DFT results

rock salt magnesia, lithium–boron complex (LiMg–BMg), charge -1, spin 1/2, about Cs symmetry, nucleus: Mg with 6 O at 2.04 to 2.14 Å and 1 B at 2.51 Å, 2.51 Å from the atom with the most spin, mean of 2 alike
functional: PBEsol on HSE06 geometries
²⁵Mg nuclear quadrupole coupling constant: -1.28 MHz
integrated spin magnetization in the atom's Voronoi volume: 0.009 electrons